crystal & theory & remark & piezoelectric stress coefficient (e11) [C/m²] & piezoelectric stress coefficient (e15) [C/m²] & piezoelectric stress coefficient (e31) [C/m²] & piezoelectric stress coefficient (e33) [C/m²] \\
\hline
alpha-germanium nitride & DFT-r2SCAN & signs depend on the cell's orientation & -0.05 & -0.04 & 0.02 & 0.16 \\